dissociative electron ionisation of an isolated OsI3 molecule giving neutral OsI2, I⁺ and 2 outgoing electrons was studied in ωB97M-V//ωB97X-D3(BJ) (remark: not checked against measurements; includes a large, rough spin-orbit shift), where its thermodynamic threshold energy at 0 K equals 12.11 eV. Within ωB97M-V//ωB97X-D3(BJ), the gas-phase dissociative electron attachment e⁻ + Al(CH2SiMe3)Cl2 → Al(CH2SiMe3)Cl⁻ + Cl (remark: not checked against measurements) is found to have a thermodynamic threshold energy at 0 K of 3.46 eV. the gas-phase dissociative ionization e⁻ + RuEt(CO)2 → Ru(CO)2⁺ + C2H5 + 2 e⁻ was studied in B2GP-PLYP-D3(BJ)//ωB97X-D3(BJ) (remark: not checked against measurements), where its thermodynamic threshold energy at 0 K equals 10.20 eV. Within PBE0-D3(BJ)//ωB97X-D3(BJ), the process PH<sub>2</sub>(NCO)(g) + e⁻ → PH(NCO)(g) + H⁺(g) + 2e⁻ (remark: not checked against measurements) is found to have a thermodynamic threshold energy at 0 K of 16.72 eV. the process NbOCl(g) + e⁻ → NbO(g) + Cl⁺(g) + 2e⁻ was studied in PBE0-D3(BJ)//ωB97X-D3(BJ) (remark: not checked against measurements), where its thermodynamic threshold energy at 0 K equals 17.38 eV. the gas-phase dissociative electron attachment e⁻ + SiH3(OMe) → SiH3⁻ + OCH3 was studied in ωB97M-V//ωB97X-D3(BJ) (remark: not checked against measurements), where its thermodynamic threshold energy at 0 K equals 3.24 eV. Within B2GP-PLYP-D3(BJ)//ωB97X-D3(BJ), neutral loss of CO on electron ionization of gaseous Fe(C<sub>4</sub>H<sub>6</sub>)(CO)<sub>2</sub> (products: Fe(C<sub>4</sub>H<sub>6</sub>)(CO)⁺ + CO + 2 e⁻) (ligand: butadiene) (remark: not checked against measurements; a ground state's spin is unsure; spin-contaminated) is found to have a thermodynamic threshold energy at 0 K of 7.69 eV. Within B2GP-PLYP-D3(BJ)//ωB97X-D3(BJ), the NH<sub>3</sub>⁺ + BF<sub>3</sub> + 2e⁻ fragmentation channel of gas-phase BF<sub>3</sub>(NH<sub>3</sub>) under electron impact (remark: not checked against measurements) is found to have a thermodynamic threshold energy at 0 K of 10.86 eV.